First-principles data

| compound | symmetry | system | functional | result |
|---|---|---|---|---|
| RhAl | Pm-3m | vacancy-mediated migration of sodium, on the Al sublattice, in a pair with one Al vacancy | r²SCAN | Q_Bader(Na), lowest-energy state 0.75 e; Na magnetic moment in the lowest-energy configuration 0 μ_B; relaxation volume in the lowest-energy state -3.3 Å3; closest Na-Rh contact in the lowest-energy structure 2.66 Å; closest Na-Al contact in the lowest-energy structure 2.95 Å |
| Ti2AlN | P6_3/mmc | sodium hopping between interstitial positions | r²SCAN | net Bader charge of the Na atom in the transition state 0.62 e; m_Na at the TS 0 μ_B; V_rel (saddle point) 17.7 Å3; d_min(Na-Al) at the TS 2.31 Å; d_min(Na-Ti) at the TS 2.81 Å |